Relaxed structures from a DFT study of the reaction SiH3Cl* → SiH2Cl* + H* on Si-terminated tetragonal MoSi2(112) precovered with 6.5 Br per nm²

They can include metastable forms and reference structures, such as a clean host or a free molecule. Learned potentials proposed many of the starting structures, and made any amorphous part.

A slab (Br8Mo24Si60), relaxed in rev-vdW-DF2 with the first 48 atoms held:
92
Lattice="12.8556 0 0 -3.222 9.6417 0 0 0 27.5" pbc="T T F"
Si 3.178 3.18 6
Si 9.606 3.18 6
Si -0.039 6.394 6
Si 6.389 6.394 6
Si 3.172 9.608 6
Si 9.6 9.608 6
Si 5.609 2.397 6.673
Si 12.036 2.397 6.673
Si 2.392 5.611 6.673
Si 8.82 5.611 6.673
Si -0.825 8.825 6.673
Si 5.603 8.825 6.673
Mo 1.581 1.583 7.321
Mo 8.009 1.583 7.321
Mo 4.793 4.797 7.321
Mo 11.22 4.797 7.321
Mo 1.576 8.011 7.321
Mo 8.004 8.011 7.321
Si 3.982 0.769 7.968
Si 10.41 0.769 7.968
Si 0.765 3.983 7.968
Si 7.193 3.983 7.968
Si 3.977 7.197 7.968
Si 10.404 7.197 7.968
Si 3.196 3.199 8.641
Si 9.624 3.199 8.641
Si -0.02 6.413 8.641
Si 6.407 6.413 8.641
Si 3.191 9.627 8.641
Si 9.619 9.627 8.641
Mo 5.597 2.385 9.289
Mo 12.024 2.385 9.289
Mo 2.38 5.599 9.289
Mo 8.808 5.599 9.289
Mo -0.836 8.813 9.289
Mo 5.591 8.813 9.289
Si 1.57 1.571 9.937
Si 7.997 1.571 9.937
Si 4.781 4.785 9.937
Si 11.209 4.785 9.937
Si 1.564 7.999 9.937
Si 7.992 7.999 9.937
Si 4 0.787 10.609
Si 10.428 0.787 10.609
Si 0.784 4.001 10.609
Si 7.212 4.001 10.609
Si 3.995 7.215 10.609
Si 10.423 7.215 10.609
Mo 6.414 6.41 11.249
Mo 3.188 3.187 11.259
Mo 9.639 3.197 11.302
Mo -0.032 6.412 11.252
Mo 3.187 9.625 11.253
Mo 9.625 9.619 11.299
Si 5.607 2.386 11.856
Si 2.37 5.627 11.87
Si 8.823 5.622 11.868
Si -0.889 8.832 11.885
Si 5.623 8.826 11.854
Si 12.029 2.404 11.995
Si 1.666 1.575 12.577
Si 1.706 7.973 12.563
Si -1.574 4.848 12.665
Si 4.773 4.79 12.702
Si 7.993 8.005 12.718
Si 7.96 1.564 12.776
Mo 4.04 0.787 13.149
Mo 7.159 3.998 13.106
Mo 4.031 7.215 13.113
Mo 10.375 0.74 13.152
Mo 0.862 4.053 13.153
Mo 10.41 7.163 13.234
Si 3.222 3.136 13.843
Si 9.444 3.418 13.787
Si 6.349 6.362 13.822
Si 12.68 0.217 13.868
Si 3.175 9.557 13.853
Si -0.143 8.255 14.097
Si 5.691 2.414 14.474
Si 2.717 5.52 14.465
Si 8.612 5.726 14.499
Si -0.275 5.907 14.474
Si 5.617 8.795 14.462
Si 0.545 2.32 14.783
Br 10.337 2.176 15.528
Br -2.717 8.413 15.644
Br 5.722 2.299 16.733
Br 2.992 5.489 16.707
Br -0.717 5.658 16.695
Br 5.641 8.711 16.73
Br 8.399 5.528 16.751
Br 1.145 2.048 16.929
